DFT results

crystal, space group, system, functional, remark, pair interaction energy (negative = attractive) [eV]
Ba10Sr5O13Br2, P1, far configuration, DFT-HSE06, doubtful: it includes the strain energy of another functional's geometry, 0.097
ZnCo5Al3Si6, C2/m, middle pair, DFT-HSE06, doubtful: it includes the strain energy of another functional's geometry, 0.666
intermetallic TaTi7Ru6Cu2, Pmmm, intermediate pair, PET-MAD-S 1.6 (machine-learned potential), -, 0.004
Mg3Zn18S9P2Te10, P1, intermediate pair, DFT-PBEsol, "doubtful: the k-mesh, or the interpolation on it, may be too coarse", 0.053
sodium lead lithium sulfide Na7PbLi8S8, C2/m, closely spaced impurity pair, DFT-r2SCAN, -, -1.041
Al21Si2P10As9, P1, closely spaced impurity pair, PET-MAD-S 1.6 (machine-learned potential), -, 0.041
ScIn5CN5, P1, closely spaced impurity pair, DFT-HSE06, doubtful: it includes the strain energy of another functional's geometry, -0.278
Hf3Nb6Al5Hg, Pmc21, far pair, DFT-HSE06, doubtful: it includes the strain energy of another functional's geometry, -0.032
Hf9Zr3N5F, P1, far configuration, optB88-vdW, doubtful: it includes the strain energy of another functional's geometry, 0.041
beryllium cadmium gallium selenide Be2Cd5GaSe8, I222, far configuration, DFT-HSE06, doubtful: it includes the strain energy of another functional's geometry, -0.603
Ge7SbSSe6Te, P1, intermediate pair, PET-OMAD-S (machine-learned potential), doubtful: it includes the strain energy of another functional's geometry, 0.419
yttrium cadmium selenide YCd7Se8, Fmm2, closely spaced impurity pair, TM, doubtful: it includes the strain energy of another functional's geometry, 0.877
intermetallic Co3CuAu5In6, P31m, intermediate pair, MACE-MPA-0 (machine-learned potential), -, -0.038
Mg7PbGe4, C2/m, close pair, LAK, doubtful: it includes the strain energy of another functional's geometry, -0.036
zirconium aluminum boride ZrAl8B18, C2/c, intermediate pair, optB88-vdW, doubtful: it includes the strain energy of another functional's geometry, 0.167
K8BC7, P2, far configuration, WC, doubtful: it includes the strain energy of another functional's geometry, 0.000